Calculated properties

HN(CH<sub>3</sub>)<sub>2</sub>(ads) on Mo(110) by detailed balance with unit sticking on optB88-vdW//rev-vdW-DF2 (remark: the same calculation in rev-vdW-DF2 missed its lab check on binding energies) => log10(k<sub>d</sub>/s⁻¹) for desorption at 200 °C 3.3, log10(k<sub>d</sub>/s⁻¹) for desorption at 300 °C 5.6, log10(k<sub>d</sub>/s⁻¹) for desorption at 400 °C 7.2
gaseous Zr(NH2)2⁺, doublet, cation of: diamidozirconium by ωB97X-D3(BJ) => zero-point vibrational energy 1.335 eV, lowest vibrational frequency in the harmonic approximation 134 cm-1, maximum harmonic vibrational wavenumber 3605 cm-1